Simulation summary

monoclinic Ba3 Mo2 Nb2 O12 (C2/c, No. 15)
functional: r2SCAN meta-GGA
magnetization M: 0.0 μB/atom

triclinic Mg1 O6 Pd1 V2 (P1̄, No. 2)
functional: r²SCAN+U
magnetization M: 0.0 μB/atom

MnFeF6 (P-1)
functional: r²SCAN+U
magnetization M: 0.1 μB/atom

hexagonal Cu5 F1 O4 (P6/mmm, No. 191)
functional: r2SCAN meta-GGA
magnetization M: 0.2 μB/atom

tetragonal Pd2 S4 Si1 (P4/nmm, No. 129)
functional: rev-vdW-DF2
magnetization M: 0.0 μB/atom

BePdW2O8 (P42/m)
functional: r2SCAN meta-GGA
magnetization M: 0.0 μB/atom

monoclinic Cu2 In1 La1 O5 (P2₁/m, No. 11)
functional: r2SCAN meta-GGA
magnetization M: 0.0 μB/atom

Ba3Sc2Ir2O12 (Pn-3m)
functional: r2SCAN meta-GGA
magnetization M: 0.0 μB/atom

hexagonal Fe1 Ru1 (P6̄m2, No. 187)
functional: r2SCAN meta-GGA
magnetization M: 0.0 μB/atom

monoclinic S5 Sb2 Si1 (P2/c, No. 13)
functional: r²SCAN+rVV10
magnetization M: 0.0 μB/atom

Na3MoN3 (C2/m)
functional: r2SCAN meta-GGA
magnetization M: 0.0 μB/atom

monoclinic Cl7 Pr1 Zr1 (Pc, No. 7)
functional: r²SCAN+rVV10
remark: 4f moments left out
magnetization M: 0.0 μB/atom